r²SCAN-D4//ωB97X-D3(BJ) run on formation of the loosely bound complex SiCl₂(NH₃)⁻ and a free Cl atom by DEA to SiCl₃(NH₃) in the gas phase (remark: not checked against measurements) finished: 0 K thermochemical threshold energy = 1.88 eV
CCSD(T)//ωB97X-D3(BJ) run on gas-phase dissociative ionization e⁻ + Ge(OMe)3 → Ge(OMe)2⁺ (rearranged) + OCH3 + 2 e⁻ (remark: not checked against measurements) finished: 0 K thermochemical threshold energy = 10.56 eV
ωB97M-V//ωB97X-D3(BJ) run on gas-phase dipolar dissociation e⁻ + NbF₅(AsH₃) → NbF₅⁻ + AsH₃⁺ + e⁻ (remark: not checked against measurements) finished: 0 K thermochemical threshold energy = 8.12 eV
ωB97M-V//ωB97X-D3(BJ) run on gas-phase dissociative ionization e⁻ + P(NMe2)3 → P(NMe2)2 + NMe2⁺ + 2 e⁻ (remark: not checked against measurements; a ground state's spin is unsure; the ion is taken intact, though it has a lower isomer) finished: 0 K thermochemical threshold energy = 11.79 eV
r²SCAN-D4//ωB97X-D3(BJ) run on the gas-phase dissociative electron attachment e⁻ + Pt(CO)2(NH3) → Pt(CO)2⁻ + NH3 (remark: not checked against measurements) finished: 0 K thermochemical threshold energy = -0.60 eV
PBE0-D3(BJ)//ωB97X-D3(BJ) run on dissociative (e,2e) ionization of gas-phase Fe(C₂H₄)(CO)₃ to CO⁺ and neutral Fe(C₂H₄)(CO)₂ (remark: not checked against measurements; a ground state's spin is unsure) finished: 0 K thermochemical threshold energy = 15.15 eV
CCSD(T)//ωB97X-D3(BJ) run on dissociative electron attachment to gas-phase SnOBr yielding SnBr⁻ + O (remark: not checked against measurements) finished: 0 K thermochemical threshold energy = 1.89 eV
PBE0-D3(BJ)//ωB97X-D3(BJ) run on reaction FeBr(CO)₃(g) + e⁻ → FeBr(CO)₂⁻(g) + CO(g) (remark: not checked against measurements; the double hybrid and the other functionals disagree; a ground state's spin is unsure) finished: 0 K thermochemical threshold energy = -1.29 eV
B2GP-PLYP-D3(BJ)//ωB97X-D3(BJ) run on gas-phase dissociative electron attachment e⁻ + GaMe2(OH) → GaMe(OH) + CH3⁻ (remark: not checked against measurements) finished: 0 K thermochemical threshold energy = 3.18 eV
r²SCAN-D4//ωB97X-D3(BJ) run on gas-phase EI fragmentation WOF + e⁻ → [WF]⁺ + O + 2e⁻ (remark: not checked against measurements) finished: 0 K thermochemical threshold energy = 15.92 eV
ωB97M-V//ωB97X-D3(BJ) run on gas-phase dissociative ionization e⁻ + isoprene → CH2CHC(CH2)2⁺ (rearranged) + H + 2 e⁻, parent molecule: 2-methyl-1,3-butadiene finished: 0 K thermochemical threshold energy = 11.63 eV
PBE0-D3(BJ)//ωB97X-D3(BJ) run on the gas-phase dissociative electron attachment e⁻ + SbFBr → SbF + Br⁻ (remark: not checked against measurements) finished: 0 K thermochemical threshold energy = -0.41 eV